First-principles data

Ca5OSe4 (I-4m2) by DFT-r2SCAN => volume per atom 29.7 A^3/atom
luzonite-type In0.25Ga0.75P by DFT-r2SCAN => volume per atom 21.5 A^3/atom